Computed values

formula  symmetry  system  method  remark  result
monoclinic Cu2Te  C2/m  S dopant on a Te site (STe), 1 in 8  r²SCAN+D3(BJ)  -  a 7.713 Å; b lattice parameter 3.867 Å; cell parameter along the c axis 7.345 Å; ⟨d_NN⟩ (dopant site, 6-fold coordination) 2.412 Å; ΔV_atom/V_atom -2.121 %
monoclinic ordered Zr0.5Ti0.5O2(001) slab  C2/m  21.7 Å film  HSE06  -  ionization potential 7.26 eV
La4Ni3O8  Fmmm  Cl substituting for O (site 1 of 3), 1 in 16  HSE06  doubtful: the cells may be in different spin or electronic states, so their differences needn't come from the stated change  total magnetization of the cell 5 Bohr magnetons
Au3Cu  Pm-3m  (311) surface, 4.8 Å film  WC  doubtful: it includes the strain energy of another functional's geometry  surface formation energy 1.59 J/m2